Computed values

crystal & symmetry & case & functional & remark & result & experimental value \\
\hline
RbErTe4 & P4/nbm & - & r²SCAN+rVV10 shifted to the HSE06 gap & - & static refractive index n(0) 3.04; high-frequency dielectric constant 9.26; optical constant n at 589 nm 4.24; zero-frequency electronic birefringence Δn(0) 0.932; Δn(589 nm) 2.279; direct absorption onset at α = 1 μm⁻¹ 1.90 eV & - \\
AsSe & P-3m1 & - & HSE06 & - & computed minimum vertical gap between the valence and conduction bands 0.06 eV; computed band gap including spin-orbit coupling 0.00 eV & AsSe (amorphous): optical gap 1.55 eV (298 K, glass; edge at 15% transmission, 0.178 cm thick (absorption about 8 cm-1), optical transmission) \\
MgAlF5 & Immm & - & r²SCAN & - & atomic volume 11.3 Å^3/atom & - \\
YScPtAu & F-43m & Mössbauer hyperfine parameters of 197Au & r²SCAN & - & nuclear quadrupole splitting of Au 0.00 mm/s & - \\
Sc8Si3AsTe4 & R-3m & - & r²SCAN & - & position of the reflectivity dip 520 nm; reflectivity at the dip 37 % & - \\
NiInSb & F-43m & - & r²SCAN & - & ħω_p (intraband, unscreened) 5.08 eV; first (lowest) plasmon energy 14.41 eV; solar absorptance of an opaque sample 43 %; visible light transmittance of a 10 nm film 15 %; interband ε2 averaged over 800–2500 nm 16 & - \\
Ag3(AsF6)Br2 & C2/m & - & r²SCAN & - & electron occupation of the 4p subshell per bromine atom 5.5; centre of gravity of the occupied Br 4p states with respect to the top of the valence band -2.66 eV; electron occupation of the 2p subshell per fluorine atom 5.6; centre of gravity of the occupied F 2p states with respect to the top of the valence band -5.16 eV & - \\
Na3Pr2TbTe6 & C2/m & - & HSE06 & 4f levels left out & computed E_gap 1.72 eV & - \\
Ba2AgAu3Zn4 & P-4m2 & - & r²SCAN & - & position of the reflectivity dip 530 nm; reflectivity at the dip 60 % & - \\
Mg4RhPtSn2 & P-6m2 & - & r²SCAN & - & average volume of magnesium atoms by Bader partitioning 6.8 Å^3; average volume of rhodium atoms by Bader partitioning 36.0 Å^3; average volume of platinum atoms by Bader partitioning 37.0 Å^3; average volume of tin atoms by Bader partitioning 27.3 Å^3 & - \\
Ga2Te2Se & Cc & - & r²SCAN+rVV10 & - & average volume of gallium atoms by Bader partitioning 16.9 Å^3; average volume of tellurium atoms by Bader partitioning 40.3 Å^3; average volume of selenium atoms by Bader partitioning 32.4 Å^3 & - \\
C18H14BrN3O2 & P-1 & - & r²SCAN+SOC & - & VB spin splitting 0.00 meV; VB spin-splitting coefficient α 0.00 eV Å; spin splitting ΔCB 0.00 meV; spin-splitting parameter α of the conduction band 0.00 eV Å & - \\
Pd2Cu3Zn & C2/m & - & r²SCAN & - & absorptive part of the interband relative permittivity at 0.5 eV 113; absorptive part of the interband relative permittivity at 0.75 eV 55; absorptive part of the interband relative permittivity at 1 eV 24; absorptive part of the interband relative permittivity at 1.25 eV 15; absorptive part of the interband relative permittivity at 1.5 eV 15; absorptive part of the interband relative permittivity at 2 eV 13 & - \\
Cr2TaS6 & C2/m & - & r²SCAN+rVV10 & - & Cr–S nearest-neighbor distance 2.32 Å; Ta–S nearest-neighbor distance 2.42 Å & - \\
CaNiAl9 & P63/mmc & - & r²SCAN & - & absorptive part of the interband relative permittivity at 0.5 eV 75; absorptive part of the interband relative permittivity at 0.75 eV 74; absorptive part of the interband relative permittivity at 1 eV 57; absorptive part of the interband relative permittivity at 1.25 eV 61; absorptive part of the interband relative permittivity at 1.5 eV 49; absorptive part of the interband relative permittivity at 2 eV 37 & - \\
TbAsSe & Pnma & - & r²SCAN & - & 450 nm reflectance 34 %; 550 nm reflectance 43 %; 633 nm reflectance 47 %; 650 nm reflectance 46 % & - \\
Mo3RuB3 & Cmcm & - & r²SCAN & - & atomic volume 10.9 Å^3/atom & - \\
CsRe(H3PO4)(HPO4)2 & P-1 & - & r²SCAN & - & absolute local spin moment on Re including SOC 0.65 Bohr magnetons & - \\
half-Heusler DyNiSb & - & - & r²SCAN & - & energy separation between the two highest valence bands 0.00 eV & - \\
Hf4PdN2 & Cmcm & - & r²SCAN & - & interband ε2 averaged over 800–2500 nm 31 & - \\
Sc5AgGa4 & P4/mmm & - & r²SCAN & - & elastic stiffness constant C11 107 GPa; elastic stiffness constant C12 69.4 GPa; elastic stiffness constant C13 77.8 GPa; elastic stiffness constant C33 103 GPa; elastic stiffness constant C44 70.5 GPa; elastic stiffness constant C66 65.5 GPa & - \\
Cs2Rb2P2O7 & C2/m & - & r²SCAN & - & convex hull distance ΔE_hull 20 meV/atom; cohesion energy 4.66 eV/atom; crystal density 4.09 g/cm3 & - \\
LaAuSn2 & Immm & - & r²SCAN & - & interband ε2 averaged over 800–2500 nm 39 & - \\
LaAu3Ge & Cm & - & r²SCAN & - & electron occupation of the 4s subshell per germanium atom 1.5; occupied Ge 4s band centre relative to EF -9.13 eV; electron occupation of the 4p subshell per germanium atom 3.2; occupied Ge 4p band centre relative to EF -3.55 eV & - \\